1. Cl8Ga2HgSr [R-3, no. 148]: r2SCAN+rVV10 Hg 5d PDOS per atom integrated over occupied states 10, barycentre of the filled part of the Hg 5d band referenced to the valence band edge E_v -3.85 eV, Ga 4s PDOS per atom integrated over occupied states 0.8, barycentre of the filled part of the Ga 4s band referenced to the valence band edge E_v -9.65 eV, Ga 4p PDOS per atom integrated over occupied states 1.5, Cl 3p PDOS per atom integrated over occupied states 5.5